crystal, symmetry, functional, result
monoclinic Mo₂La₅O₁₂, C2, Boltzmann equation in r2SCAN+U, "relative contribution of phonon coherences to the lattice thermal conductivity at room temperature (BTE, r2SCAN+U) 10.53 %; average frequency-normalised phonon broadening at room temperature from r2SCAN+U Boltzmann transport calculations 2.82 %"
double perovskite TiNiLa₂O₆, -, Boltzmann equation in r2SCAN+U, "relative contribution of phonon coherences to the lattice thermal conductivity at room temperature (BTE, r2SCAN+U) 10.65 %; average frequency-normalised phonon broadening at room temperature from r2SCAN+U Boltzmann transport calculations 2.92 %"
monoclinic CoCaSi₂O₆, C2/c, Boltzmann equation in r2SCAN+U, "relative contribution of phonon coherences to the lattice thermal conductivity at room temperature (BTE, r2SCAN+U) 7.79 %; average frequency-normalised phonon broadening at room temperature from r2SCAN+U Boltzmann transport calculations 1.50 %"
monoclinic Fe₂P₂O₇, P2₁/c, Boltzmann equation in r2SCAN+U, "relative contribution of phonon coherences to the lattice thermal conductivity at room temperature (BTE, r2SCAN+U) 20.54 %; mean fractional phonon linewidth ⟨Γ/ω⟩ at room temperature from r²SCAN+U 2.4 %"